[r2SCAN+rVV10] Ca3PdN (Pm-3m): volume per atom = 22 Å3/atom
[BEEF-vdW] intermetallic Ta5Rh (Cmmm), compare: structure: DFT formation energy E_form (BEEF-vdW) = -0.199 eV/atom, Bayesian error estimate for the energy of formation (BEEF-vdW) = 0.033 eV/atom, ensemble spread of the energy difference from the lower-energy structure in the trial report = 25 meV per atom, fraction of the ensemble placing it below the lower-energy structure in its trial report = 14 %
[r2SCAN] Heusler Co2HfGa: bulk modulus = 164 GPa
[r2SCAN] intermetallic ScFe3Co8Ga4 (R-3m): formation energy = -0.3 eV/atom
[r2SCAN+rVV10] Cs2Sb3Te6 (C2/m): total magnetic moment per atom = 0.0 μB per atom
[r2SCAN] yttrium indium oxide Y3InO (Pm-3m), face: (1 0 0): area fraction of {100} facets in the Wulff shape = 37 %
[r2SCAN] intermetallic Fe48CuSn15 (Fmm2): crystal density = 8.37 g/cm³, formation energy ΔEcp relative to the most competing phases = 71 meV per atom, cohesive energy of the solid = 4.25 eV/atom, electronic DOS g(EF) = 0.45 per eV per atom
[r2SCAN+U] thallium nickel fluoride Tl2Ni3F8 (R-3m): volume per atom = 16 Å3/atom